We ran r2SCAN+rVV10//rev-vdW-DF2 on CH3NCH2_ads → CH3NCH_ads + H_ads on aluminum-terminated theta-phase CuAl2(001) (remark: the same calculation in rev-vdW-DF2 missed its lab check) and found that its intrinsic activation energy of the surface step, from the adsorbed reactant is 1.33 eV and its E_TS relative to the gas-phase reactant is -1.34 eV.
We ran RPBE//rev-vdW-DF2 on cleavage of adsorbed cyclo[CH(SiI2)CHCHCHCH] into adsorbed cyclopentadienyl and adsorbed SiI2 on the Si-terminated CoSi2(111) surface and found that its intrinsic activation energy of the surface step, from the adsorbed reactant is 0.36 eV.
We ran r2SCAN+rVV10//rev-vdW-DF2 on the dissociation of adsorbed MoBr2 into adsorbed MoBr and Br on Mo(111) (remark: the same calculation in rev-vdW-DF2 missed its lab check; the saddle is mainly another motion than the bond's breaking) and found that its intrinsic activation energy of the surface step, from the adsorbed reactant is 0.18 eV.
When the transfer of one hydrogen atom from CH3OH* to the surface, leaving CH3O*, on Ru(0001) initially covered with 1.9 EtCp groups/nm² (1.59 nm² cell) is calculated with rev-vdW-DF2 (remark: this method missed its lab check on clean surfaces' barriers), the intrinsic activation energy of the surface step, from the adsorbed reactant is 0.59 eV and the E_TS − E(separately adsorbed products) is 1.33 eV.
When Si3H8* → SiH3SiH2* + SiH3* on TiSi2(021) (C49, Si-term., a < c < b) is calculated with RPBE//rev-vdW-DF2 (remark: an adsorbate has partly split; further bonds break past the saddle; the reactant is unbound in this method, so this means little), the intrinsic activation energy of the surface step, from the adsorbed reactant is 0.16 eV.
When the dissociation of adsorbed PH3 into adsorbed PH2 and H on Rh(111) is calculated with r2SCAN+rVV10//rev-vdW-DF2 (remark: the same calculation in rev-vdW-DF2 missed its lab check; the saddle is mainly another motion than the bond's breaking; the slab's lower magnetic state isn't used), the intrinsic activation energy of the surface step, from the adsorbed reactant is 0.08 eV and the E_TS relative to the gas-phase reactant is -1.88 eV.
When the MoSi2(10-11) surface reaction SiH3* → SiH2* + H* (hexagonal crystal structure, Si-terminated slab) is calculated with r2SCAN+rVV10//rev-vdW-DF2 (remark: the same calculation in rev-vdW-DF2 missed its lab check), the intrinsic activation energy of the surface step, from the adsorbed reactant is 0.00 eV.
We ran optB88-vdW//rev-vdW-DF2 on the dissociation of adsorbed CH3C(CH2)N into adsorbed CH3C(CH)N and H on Co(0001) (remark: the same calculation in rev-vdW-DF2 missed its lab check) and found that its intrinsic activation energy of the surface step, from the adsorbed reactant is 0.53 eV.
We ran RPBE//rev-vdW-DF2 on the dissociation of adsorbed CH3CH(CH3)NCHCHNC(CH3)CH3 into adsorbed CH3CH(CH3)NCHCHNC(CH2)CH3 and H on the Ni/Si-terminated NiSi(111) surface (remark: the surface itself rearranges) and found that its intrinsic activation energy of the surface step, from the adsorbed reactant is 0.78 eV.
When the dissociation of adsorbed CHC(O)O into adsorbed CC(O)O and H on Ir(211) is calculated with RPBE//rev-vdW-DF2 (remark: the saddle has no imaginary mode on a rigid slab; the saddle is mainly another motion than the bond's breaking), the intrinsic activation energy of the surface step, from the adsorbed reactant is 0.61 eV.
When the surface reaction AlH(CH3)Cl* → Al(CH3)Cl* + H* on the Al-terminated γ-TiAl(110) surface is calculated with RPBE//rev-vdW-DF2, the intrinsic activation energy of the surface step, from the adsorbed reactant is 0.12 eV and the E_TS relative to the gas-phase reactant is -1.07 eV.
We ran r2SCAN+rVV10//rev-vdW-DF2 on the reaction Ru(acac)3* → Ru(acac)2* + acac* on Al-terminated RuAl(100) (acac: acetylacetonate) (remark: the same calculation in rev-vdW-DF2 missed its lab check; the path may rise further; only an estimate, as no saddle converged) and found that its intrinsic activation energy of the surface step, from the adsorbed reactant is 0.48 eV and its E_TS relative to the gas-phase reactant is -2.95 eV.
When MoNF3(ad) → MoF3(ad) + N(ad) on β-Mo2N(001) (Mo/N-terminated) is calculated with rev-vdW-DF2 (remark: this method missed its lab check), the intrinsic activation energy of the surface step, from the adsorbed reactant is 1.97 eV.
We ran RPBE//rev-vdW-DF2 on *SiH3SiH2 → *SiH3 + *SiH2 on the Si-terminated (111) facet of NiSi2 and found that its intrinsic activation energy of the surface step, from the adsorbed reactant is 0.81 eV.
When the reaction Ti(N(CH3)2)2NCl* → Ti(N(CH3)2)2Cl* + N* on N/Ti-terminated TiN(100) is calculated with optB88-vdW//rev-vdW-DF2 (remark: the same calculation in rev-vdW-DF2 missed its lab check), the intrinsic activation energy of the surface step, from the adsorbed reactant is 3.03 eV.
When SiHF3(ads) → SiF3(ads) + H(ads) on Ni-terminated δ-Ni2Si(100) (axes b < a < c) is calculated with RPBE//rev-vdW-DF2 (remark: it probably has a faster way to split), the intrinsic activation energy of the surface step, from the adsorbed reactant is 0.00 eV and the E_TS relative to the gas-phase reactant is -0.42 eV.